Simulation summary

With LC-ωPBE-D3(BJ)/SMD//B3LYP-D4, we obtain for the cleavage by F⁻ with NH₄⁺ of the Si–N bond of Si(OSiH₃)₃–NHSiH₃, a silicon oxynitride cluster, in aqueous medium (3 more waters included explicitly, 1 mol dm⁻³ etchant with its components already associated, proceeds associatively) (remark: this method missed its lab check; ωB97M-V's Si-N barriers are far below those from measured etch rates) a maximum Gibbs energy rise from the reactants or any minimum to a later transition state at 25 °C of 53.1 kJ/mol and a log10(k_Eyring/s⁻¹) per bond at 25 °C with 1 mol/L pre-associated etchant of 3.5.
Calculations on antipolar orthorhombic (Pbca) HfO2 with La on 6.25% of the cation sites and Nb on 6.25% of the cation sites (clamped to the polar phase's (001) plane at -2% biaxial strain, in its own lowest orientation, one quasi-random Hf28La2Nb2O64 cell) with r²SCAN+rVV10 yield a cell volume normalised by the number of cation sites of 33.50 Å^3 and a σin-plane, mean (+ tensile, − compressive) of 0.0 GPa.
Calculations on the elementary step HCOOH* → CHOH* + O* on Ru(101̄5) precovered with 1.8 cyclopentadienyl groups per nm² (1.69 nm² surface supercell) with r²SCAN+rVV10//rev-vdW-DF2 (remark: the same calculation in rev-vdW-DF2 missed its lab check on clean surfaces' barriers; the clean surface was searched harder than the layer; the clean surface's cell may differ in width) yield a ΔΔE_TS (covered − clean, each vs. gas phase) of 0.14 eV.
With r²SCAN with HSE06 band edges, we obtain for P on Zn's site in MgZn7Se8 (F-43m) (an ordered alloy, on the 24g site with 4 Se neighbours at a mean 2.46 Å) a zero-phonon line for hole capture in charge state 0 of 1.60 eV, a Franck–Condon relaxation energy on hole trapping by the 0 charge state of 0.83 eV, a ⟨ħω⟩ (h⁺ capture, initial q = 0) of 12 meV, a lower-bound estimate of the Huang–Rhys parameter S for hole trapping in charge state 0 of 70.6, a classical activation barrier to radiationless hole capture at a centre of charge 0 of 0.18 eV and an emission FWHM at 300 K for hole capture in charge state 0 of 0.49 eV.
Calculations on an O atom (of a hydroxyl; neighbours Ga at 1.98 Å (which has 6 O), In at 2.23 Å (7 O); H at 0.964 Å; 0.96 Å from the defect) at interstitial H (charge -1; as a hydroxyl; nearest metals Ga at 2.6 Å, In at 2.7 Å, Ga at 2.8 Å, Ga at 3.1 Å and Ga at 3.2 Å) in amorphous In-Ga-O with In:Ga = 1:5 with LAK on r²SCAN geometries (remark: such values missed their lab check; a learned potential made the glass; metals trap two of the electrons, and in HSE06 such forms are almost never as stable as charge +1; includes a lasting rearrangement of the glass) yield a ¹⁷O quadrupole coupling C_Q (eQV_zz/h) of -7.52 MHz and a η (EFG) of 0.61.
Calculations on the etch step *Pd + *Br → PdBr(g) (the Pd is an adatom, and takes Br from the terrace) on Pd(111) with 1.0×10¹⁴ cm⁻² Br adsorbed on the terrace (surface unit cell of 1.05 nm²) with r²SCAN+rVV10 (remark: r2SCAN+rVV10's magnetism here may be an artefact) yield a qTS(Br) of the reacting atom (Bader) of -0.31 e.
Calculations on a surface O atom (bonded to H and 2 Al, and to Al of the adsorbate; 0.1 Å above the adsorbate-free surface's top heavy atom) beside the adsorbed product of the step O-H* + O-AlMe(OiPr)* → (O)2Al(OiPr)* + CH4 (earlier: AlMe2(OiPr) monomer binds at O-H and loses Me as CH4) on hydroxylated (0001) surface of α-Al₂O₃ with a bridging OH density of 15.3 nm⁻² (0.73 nm⁻² coverage) with r²SCAN+rVV10 (remark: the product may have lower forms) yield a d(O–H) of 0.97 Å, an O-Al bond length (min) of 1.90 Å, a maximum bond distance r_max(O–Al) of 2.10 Å and a distance from surface O to the bonded Al atom of the adsorbate of 1.87 Å.
Calculations on the reaction CH2CHO* + O* → CH2CO* + OH* on Pt(111) with harmonic transition-state theory on r²SCAN+rVV10//rev-vdW-DF2 (remark: the same calculation in rev-vdW-DF2 missed its lab check on barriers) yield a log10(kf/s⁻¹) at 200 °C, per site at unit coverages of 0.4, a log10(kf/s⁻¹) at 300 °C, per site at unit coverages of 2.7, a log10(kf/s⁻¹) at 400 °C, per site at unit coverages of 4.4 and a log10 of the reverse rate coefficient in s⁻¹ per surface site at 300 °C, for unit coverages of the reacting species of -2.6.
Calculations on Mn replacing Si (Mn_{Si}) in zinc-blende SiGe (an ordered alloy, charge +1, spin 1, about Td symmetry, nucleus: Si with 4 Ge at 2.40 Å, 6.79 Å from the atom with the most spin, mean of 12 alike) with HSE06 (remark: may be spin-contaminated) yield a net spin within the atom's Voronoi cell of -0.004 electrons and a p-projected spin magnetization within the atom's PAW sphere of -0.002 electrons.
Calculations on a Ga atom (bonded to 5 O; to 4 O without the defect; 2.92 Å from the defect) at interstitial H (charge +1; as a hydroxyl; nearest metals Ga at 2.3 Å, Ga at 2.4 Å, Ga at 2.7 Å, Ga at 2.9 Å and Ga at 3.0 Å) in amorphous Ga-Zn-O with Ga:Zn = 5:1 with r²SCAN (remark: such values missed their lab check; a learned potential made the glass; the sign means little, as η is near 1) yield a NQCC C_Q for Ga-71 of 22.0 MHz and a η (EFG) of 0.97.
With r²SCAN, we obtain for a Zn atom (bonded to 6 O at 1.98 to 2.47 Å) in amorphous Ga-Zn-O with Ga:Zn = 2:1 (pristine, quenched model 3) (remark: such values missed their lab check; a learned potential made the glass) a ⁶⁷Zn NMR quadrupolar coupling parameter C_Q of 19.4 MHz and a η (EFG) of 0.62.
Calculations on B on Ga's site next to Be on Ga's site in wurtzite GaN (P63mc) (charge 0, spin 1/2, about Cs symmetry, nucleus: Ga with 4 N at 1.94 to 1.98 Å, 4.02 Å from the atom with the most spin, mean of 2 alike) with PBEsol on HSE06 geometries yield a CQ(⁶⁹Ga) of -8.69 MHz and a net spin within the atom's Voronoi cell of 0.006 electrons.